cubic BAs, Ta interstitial, charge state +1, free-carrier scattering neglected by r2SCAN + T-matrix and Boltzmann transport (remark: this method missed its lab check on dopants that give free carriers; rough, as it's largely extrapolated to long waves) → k_L (300 K, defect conc. 1e21 cm⁻³) 18.4 W/(m K)
cubic AlSb, Mg substitutional on Al, q = -1, n_def = 1 × 10²⁰ cm⁻³, no scattering by free carriers by PBEsol (partly with r2SCAN force constants) + T-matrix and Boltzmann transport (remark: the same calculation in r2SCAN missed its lab check on dopants that give free carriers; the defect's scattering is probably a little low) → κ_lat at 300 K with boundary scattering (L = 20 nm) 3.94 W/(m K), κ_lat at 300 K with boundary scattering (L = 100 nm) 8.19 W/(m K), κ_lat at 300 K with boundary scattering (L = 1000 nm) 16.0 W/(m K)
corundum (Al2O3), Hf substitutional on Al, neutral defect, S = 1/2, directionally averaged by PBEsol (partly with r2SCAN force constants) + T-matrix and Boltzmann transport (remark: the same calculation in r2SCAN missed its lab check; leaves out scattering by the defect's spin or reorientation; may not be converged in the phonon mesh; the force constants are rough; sensitive to a small gap between the defect's levels) → κ_lat(300 K) at a defect concentration of 1×10¹⁷ cm⁻³ 36.4 W/(m K), phononic thermal conductivity at 300 K with 1 × 10¹⁸ defects per cubic centimeter 36.0 W/(m K), phonon thermal conductivity at 300 K and a defect density of 1 × 10¹⁹ cm⁻³ 33.6 W/(m K), 300 K lattice thermal conductivity at a defect density of 1E20 cm-3 25.1 W/(m K), k_L (300 K, defect conc. 1e21 cm⁻³) 10.9 W/(m K)
4H-SiC, Co substitutional on C, 4H polytype, C k site, charge state +1, off-site Co resembling an interstitial-vacancy pair, free-carrier scattering neglected, directionally averaged by PBEsol (partly with r2SCAN force constants) + T-matrix and Boltzmann transport (remark: the same calculation in r2SCAN missed its lab check on dopants that give free carriers; the defect's scattering is probably a little low; from a small supercell, whose images affect the defect strongly; rough, as a distortion around the defect is nearly unstable) → κ_lat(300 K) at a defect concentration of 1×10¹⁷ cm⁻³ 422 W/(m K), phononic thermal conductivity at 300 K with 1 × 10¹⁸ defects per cubic centimeter 400 W/(m K), phonon thermal conductivity at 300 K and a defect density of 1 × 10¹⁹ cm⁻³ 292 W/(m K), 300 K lattice thermal conductivity at a defect density of 1E20 cm-3 118 W/(m K)